Formula; Theory; C-Si bond length in the transition state (breaking bond) [Å]; Magnitude of the TS imaginary frequency with the slab atoms held fixed [cm⁻¹]; q_Bader(ads) at the TS [e]; ZPE correction to Ea,fwd [eV]
reaction cyclo[C(CH2CH3)(SiH)CHCHCHCH]* → (EtCp)* + SiH* on Ni/Si-terminated NiSi(010) (axes b < a < c); rev-vdW-DF2; 2.74; 161; -1.11; -0.07
SiHCH3* → CH3* + SiH* on Si-terminated NiSi2(111); rev-vdW-DF2; 2.21; 330; -0.03; -0.05
elementary step SiBr3CH3* → SiBr3* + CH3* over the Si termination of C49-TiSi2(021) indexed with a < c < b; rev-vdW-DF2; 2.44; 405; -0.32; -0.07